| crystal | case | functional | remark | conduction band minimum below the vacuum level [eV] |
|---|---|---|---|---|
| SnGeBi$_{4}$Te$_{8}$ | two-dimensional crystal, +1.5% uniaxial strain in its plane, at right angles to a shortest lattice vector | rev-vdW-DF2 | - | 4.5 |
| GeBiInTe$_{4}$ | two-dimensional crystal | GGA-PBE | doubtful | 4.5 |
| HfZrS$_{4}$ (hafnium zirconium sulfide) | two-dimensional crystal, -1% biaxial strain in its plane | DFT-LDA | - | 5.6 |
| VReSe$_{2}$S$_{2}$ | two-dimensional crystal, +0.5% uniaxial strain in its plane, at right angles to a shortest lattice vector | PW91 | doubtful | 4.3 |